{"formula": "WGeSi", "sg": "Cmcm", "case": "-0.8% uniaxial strain along [100]", "xc": "GGA-PBE", "density of states within about 0.2 eV of the Fermi level [states/eV per atom]": 0.147}
{"formula": "tetragonal BaNi2As2", "sg": "I4/mmm", "case": "uniaxial strain ∥ [001]: +1.5%", "xc": "GGA-PBEsol", "lattice constant c [Å]": 11.93, "density [g/cm³]": 6.949, "mean distance to the nearest neighbour [Å]": 2.537, "shortest distance from Ni to its first shell of neighbours [Å]": 2.328, "longest distance from Ni to its first shell of neighbours [Å]": 2.328, "mean transverse strain [%]": -0.606, "lab value": "unstrained BaNi2As2 (ThCr2Si2 type, I4/mmm): a = 4.136, c = 11.66 Å (single crystal, 200 K, single-crystal neutron diffraction)"}
{"formula": "intermetallic Ag5CuGaSn", "sg": "Pmm2", "xc": "GGA-PBE", "longest distance from Ag to its first shell of neighbours [Å]": 3.148}
{"formula": "PbGa2Te4", "case": "sheet", "xc": "GGA-PBEsol", "work function [eV]": 4.98}
{"formula": "cadmium zinc selenide (Cd2ZnSe3)", "sg": "I-4m2", "xc": "PBE+D3(BJ)", "volume [Å³ per atom]": 26.8}
{"formula": "lacunar spinel Mo4AlS8", "sg": "F-43m", "case": "+1.5% biaxial strain in (001), no Poisson relaxation", "xc": "GGA-PBE", "remark": "doubtful: the average over energy may be far from the value at the Fermi level itself, and can even change the other way", "density of states within about 0.4 eV of the Fermi level [states/eV per atom]": 0.376}
{"formula": "B1 NdS", "case": "uniaxial strain ∥ [001]: -2.4%", "xc": "SCAN", "net moment [μB per atom]": 1.79}
{"formula": "intermetallic MgCu6Zn", "sg": "P4/mmm", "case": "(110) biaxial strain, ε = -0.8%", "xc": "GGA-PBEsol", "calculated band gap [eV]": 0.00}
{"formula": "potassium sodium iodide (KNaI2)", "sg": "R-3m", "case": "(0001) biaxial strain, ε = -3%", "xc": "r2SCAN0", "calculated band gap [eV]": 5.90}
{"formula": "iron cobalt antimonide (FeCoSb4)", "sg": "P2/m", "xc": "GGA-PBEsol", "calculated band gap [eV]": 0.00}
{"formula": "NaCl-type LiH", "case": "+2% biaxial strain in (001), no Poisson relaxation", "xc": "PET-OMAD-S (machine-learned potential)", "energy relative to the unstrained cell [meV/atom]": 2.183, "mean in-plane stress, positive in tension [GPa]": 2.133}
{"formula": "HfTi3O8", "sg": "Immm", "case": "+1.5% biaxial strain in the (001) plane", "xc": "PET-OMat-S (machine-learned potential)", "energy relative to the unstrained cell [meV/atom]": 8.711, "mean in-plane stress, positive in tension [GPa]": 8.052}
{"formula": "indium gallium aluminum nitride (In2GaAlN4)", "sg": "Pm", "case": "uniaxial strain ∥ [010]: +2%", "xc": "HSE06@PBE", "calculated band gap [eV]": 1.67}
{"formula": "Ba2TaSnO6", "sg": "P4/mmm", "xc": "MACE-MPA-0 (machine-learned potential)", "bulk modulus [GPa]": 95}
{"formula": "intermetallic CrFePt3Ni3", "sg": "P-4m2", "xc": "GGA-PBE", "density of states within about 0.2 eV of the Fermi level [states/eV per atom]": 1.140, "spin polarisation near the Fermi level [%]": 20.76, "largest spin moment on one atom [μB]": 3.124}
{"formula": "Pt2GeSi", "sg": "Pmn2_1", "xc": "PET-OMat-S (machine-learned potential)", "volume [Å³ per atom]": 16.1}